DFT results

orthorhombic Bi₂GeO₅ (Cmc2₁), (111) surface; PBEsol; surface energy per unit area 0.82 J m-2
orthorhombic Zn₅(CN₂)₄(OH)F (Imm2), (010) surface; r2SCAN+rVV10; surface energy per unit area 0.63 J m-2
rhombohedral RuFe₄Si₅ (R3̄m), (101̄7) surface, spin polarization neglected; PBEsol; surface energy per unit area 2.16 J m-2
Hg2WO4 (C2/c), (010) surface; r2SCAN+U; surface energy per unit area 0.23 J m-2
orthorhombic LiHfO₅As (Pnma), (010) surface; r2SCAN; surface energy per unit area 1.00 J m-2
Ti7Ta3C8 (Pm), (11-3) surface; PBEsol; surface energy per unit area 2.20 J m-2
monoclinic NiCd₂O₄ (C2/m), (110) surface, spin polarization neglected; r2SCAN+U (remark: may be polar); surface energy per unit area 1.23 J m-2
D019 PtCo₃ (P6₃/mmc), (0001) surface; r2SCAN; surface energy per unit area 2.10 J m-2
monoclinic ordered CdSbO₂I₀.₅Br₀.₅ (Pm), (001) surface; r2SCAN+rVV10; surface energy per unit area 0.24 J m-2
tetragonal Sn₄Pa (I4/m), (231) surface; r2SCAN; surface energy per unit area 0.74 J m-2
tetragonal ordered Hf₀.₅Zr₀.₅RuTe (P4̄m2), (101) surface; r2SCAN (remark: may be polar); surface energy per unit area 1.59 J m-2
orthorhombic GaGeSi₃As (P2₁2₁2₁), (001) surface; r2SCAN; surface energy per unit area 1.11 J m-2
TlAgTe2 (I-42d), (211) surface; r2SCAN+rVV10; surface energy per unit area 0.39 J m-2
SmNiH4 (Cmcm), (111) surface, no spin; r2SCAN; surface energy per unit area 0.91 J m-2
trigonal TiCaTeO₆ (P312), (0001) surface; r2SCAN (remark: may be polar); surface energy per unit area 2.11 J m-2
Co6NiCuB4 (Pm), (001) surface; r2SCAN; surface energy per unit area 2.73 J m-2
rhombohedral PbPt₄Ge₆P₆ (R3̄), (112̄0) surface; PBEsol; surface energy per unit area 1.31 J m-2
wurtzite AlSb (P63mc), (21-30) surface; r2SCAN+rVV10; surface energy per unit area 0.70 J m-2
orthorhombic NiTbSi₂ (Cmcm), (110) surface, spin polarization neglected; r2SCAN; surface energy per unit area 1.57 J m-2
tetragonal GeMo₂O₆ (P4₂/mnm), (111) surface; r2SCAN+rVV10; surface energy per unit area 1.73 J m-2
tetragonal ordered Ga₀.₂₅Al₀.₇₅As (P4̄m2), (100) surface; r2SCAN; surface energy per unit area 0.82 J m-2
orthorhombic Sn₂InLi₃ (Cmcm), (111) surface; r2SCAN+rVV10; surface energy per unit area 0.55 J m-2
tetragonal AuZnAgI₄ (I4̄), (102) surface; r2SCAN; surface energy per unit area 0.07 J m-2
orthorhombic Mo₂NbC₂ (Cmcm), (001) surface; PBEsol; surface energy per unit area 2.35 J m-2